DFT results

Compound	Symmetry	System	Method	Remark	Change in the rigid work of separation per Pd atom (from the pure crystal's) [eV]	Peak traction (in rigid separation, estimated at r2SCAN's peak opening) [GPa]	Relative change in the peak traction (from the pure crystal's, estimated at r2SCAN's peak opening) [%]
CoSi2	Fm-3m	decohesion at a (111) layer of palladium atoms substituting for cobalt, fluorite-type structure, 2.05 Pd per nm² or 1 per 4 primitive cells of the plane, neutral cell, cut between atomic planes 1.53 Å apart, with Si outermost on both sides	RPBE on rescaled r²SCAN geometries	not checked against measurements	-0.57	23.7	-5.7